TaP [P-6m2], (11-20) surface, 11.5 Å film; PBEsol; electronic DOS in a window of about ±0.2 eV centered on the Fermi energy 0.438 states/eV per atom
(100) ZrO2 surface [P42/nmc], d_slab = 7.2 Å; PBEsol; ionisation energy 5.90 eV